Calculated properties

With r2SCAN+rVV10, we obtain for tetragonal InSnTe (P4/nmm) a density of 6.70 g/cm³, a signed distance to the hull of all other phases (positive above) of 194 meV/atom, a cohesive energy (E<sub>coh</sub>) of 2.94 eV atom⁻¹ and an electronic density of states at the Fermi level N(E<sub>F</sub>) of 0.32 per eV per atom.
With r²SCAN, we obtain for Eu6Sn2NCl (Fm-3m) a density of 6.92 g/cm³, a cohesive energy (E<sub>coh</sub>) of 3.71 eV atom⁻¹ and an electronic density of states at the Fermi level N(E<sub>F</sub>) of 0.25 per eV per atom.
Calculations on tetragonal Ra(PF<sub>6</sub>)<sub>2</sub> (P-4m2) with r2SCAN+rVV10 yield a density of 3.71 g/cm³, a signed distance to the hull of all other phases (positive above) of 18 meV/atom and a cohesive energy (E<sub>coh</sub>) of 4.44 eV atom⁻¹.
With r²SCAN, we obtain for Co3Pt (I4/mmm) a density of 12.72 g/cm³, a signed distance to the hull of all other phases (positive above) of 40 meV/atom, a cohesive energy (E<sub>coh</sub>) of 5.04 eV atom⁻¹ and an electronic density of states at the Fermi level N(E<sub>F</sub>) of 0.71 per eV per atom.